DFT results

- CuAu-ordered GaAlAs2 in P-4m2, +1% biaxial strain in the (001) plane: PBEsol volume 23.2 Å³ per atom
- SnGeTi2O8 in Pmmm, orthorhombic, +0.8% uniaxial deformation along [001]: PBE+U calculated smallest direct gap 1.732 eV